Simulation summary

crystal & space group & functional & result \\
\hline
trigonal CsRbKSb & #164 & r2SCAN+rVV10 shifted to the HSE06 gap & refractive index at 589 nm (E ⊥ c) 2.54; refractive index along the c axis at 589 nm 3.23 \\
H-type lanthanum pyrosilicate & - & r2SCAN shifted to the HSE06 gap & 589 nm refractive index along an indicatrix axis inclined at 24° to b 1.79; refractive index at 589 nm in a direction 18° from the a axis 1.81; principal refractive index at 589 nm (axis inclined 23° to c) 1.83 \\
monoclinic TbYO2Te & #11 & r2SCAN shifted to the HSE06 gap & index of refraction for 589 nm light polarized perpendicular to the bc-plane 2.41; refractive index at 589 nm for light polarized along b 2.47; refractive index along the c axis at 589 nm 2.58 \\
rhombohedral Rb4KTl3Br8 & #166 & r2SCAN+rVV10 shifted to the HSE06 gap & refractive index at 589 nm (E ⊥ c) 1.86; refractive index along the c axis at 589 nm 1.85 \\
monoclinic TbY3S6 & #11 & r2SCAN shifted to the HSE06 gap & a-axis refractive index at 589 nm 2.62; refractive index at 589 nm for light polarized along b 2.65; refractive index at 589 nm normal to the ab plane 2.66 \\
RbSr(CO3)F & P-6m2 & r2SCAN shifted to the HSE06 gap & refractive index at 589 nm (E ⊥ c) 1.57; refractive index along the c axis at 589 nm 1.47 \\
monoclinic C8H16Cl2S2Se & #15 & r2SCAN+rVV10 shifted to the HSE06 gap & principal refractive index at 589 nm (axis inclined 10° to c) 1.79; refractive index at 589 nm for light polarized along b 2.11; refractive index at 589 nm in a direction 31° from the a axis 2.19 \\
trigonal SrZnPdF6 & #149 & r2SCAN shifted to the HSE06 gap & refractive index at 589 nm (E ⊥ c) 1.54; refractive index along the c axis at 589 nm 1.51 \\
monoclinic K2B2S7 & #15 & r2SCAN shifted to the HSE06 gap & principal refractive index at 589 nm (axis inclined 12° to c) 1.99; refractive index at 589 nm for light polarized along b 1.99; refractive index at 589 nm in a direction 45° from the a axis 2.33 \\
CsCaCuBr4 & P21/m & r2SCAN+rVV10 shifted to the HSE06 gap & refractive index at 589 nm for light polarized along b 1.84; principal refractive index at 589 nm (axis inclined 20° to c) 1.86; refractive index at 589 nm in a direction 39° from the a axis 1.88 \\
monoclinic CsCoRhS3 & #11 & r2SCAN shifted to the HSE06 gap & refractive index n for 589 nm light polarised nearly normal to the b–c plane 2.54; 589 nm refractive index along an indicatrix axis inclined at 43° to b 3.43; principal refractive index at 589 nm (axis inclined 43° to c) 4.84 \\
orthorhombic CuScOS & #17 & r2SCAN shifted to the HSE06 gap & a-axis refractive index at 589 nm 2.43; refractive index at 589 nm for light polarized along b 2.48; refractive index along the c axis at 589 nm 2.42 \\
monoclinic MgNiF5 & #14 & r2SCAN+U shifted to the HSE06 gap & refractive index along the c axis at 589 nm 1.52; index of refraction for 589 nm light polarized perpendicular to the bc-plane 1.66; refractive index at 589 nm for light polarized along b 1.68 \\
rhombohedral Cu3PuSe3 & #148 & r2SCAN shifted to the HSE06 gap & refractive index at 589 nm (E ⊥ c) 3.55; refractive index along the c axis at 589 nm 3.72 \\
orthorhombic NaScSiO4 & #62 & r2SCAN shifted to the HSE06 gap & a-axis refractive index at 589 nm 1.75; refractive index at 589 nm for light polarized along b 1.73; refractive index along the c axis at 589 nm 1.71 \\
orthorhombic KBa2BiO5 & #71 & r2SCAN shifted to the HSE06 gap & a-axis refractive index at 589 nm 1.99; refractive index at 589 nm for light polarized along b 2.00; refractive index along the c axis at 589 nm 2.07 \\
monoclinic Bi2(SeO3)2(SeO4) & #15 & r2SCAN shifted to the HSE06 gap+SOC & a-axis refractive index at 589 nm 2.02; refractive index at 589 nm for light polarized along b 2.07; refractive index at 589 nm normal to the ab plane 2.16 \\
monoclinic C16H12Cl4N2 & #14 & r2SCAN+rVV10 shifted to the HSE06 gap & refractive index at 589 nm for light polarized along b 1.81; RI at 589 nm (close to the ab-plane normal) 1.96; refractive index at 589 nm in a direction 3° from the a axis 2.39 \\
LaTm3S6 & P21/m & r2SCAN shifted to the HSE06 gap & refractive index at 589 nm in a direction 5° from the a axis 2.63; refractive index at 589 nm for light polarized along b 2.65; RI at 589 nm (close to the ab-plane normal) 2.66 \\
tetragonal K4BiPu3O12 & #139 & r2SCAN shifted to the HSE06 gap & refractive index at 589 nm (E ⊥ c) 2.65; refractive index along the c axis at 589 nm 2.87 \\
triclinic C2H8AgN2O4Re & #2 & r2SCAN+rVV10 shifted to the HSE06 gap & refractive index at 589 nm in a direction 8° from the a axis 1.86; 589 nm refractive index along an indicatrix axis inclined at 15° to b 1.87; principal refractive index at 589 nm (axis inclined 33° to c) 1.88 \\
Na3PmTb2Se6 & C2/m & r2SCAN+rVV10 shifted to the HSE06 gap & refractive index at 589 nm normal to the ab plane 2.42; a-axis refractive index at 589 nm 2.61; refractive index at 589 nm for light polarized along b 2.61 \\
Rb6AlSb3 & P21/m & r2SCAN+rVV10 shifted to the HSE06 gap & RI at 589 nm (close to the ab-plane normal) 2.60; refractive index at 589 nm for light polarized along b 2.76; refractive index at 589 nm in a direction 7° from the a axis 3.04 \\
monoclinic CsAs3O8 & #15 & r2SCAN shifted to the HSE06 gap & principal refractive index at 589 nm (axis inclined 26° to c) 1.75; refractive index at 589 nm for light polarized along b 1.76; refractive index at 589 nm in a direction 48° from the a axis 1.78 \\